Simulation summary

diffusion of the pair of substitutional As and a vacancy on Si sites along the (101) twin boundary in C54 TiSi2, axes ordered a < b < c by r²SCAN (remark: not checked against measurements) → energy of the defect at the boundary minus that of the same defect in bulk TiSi₂ -1.27 eV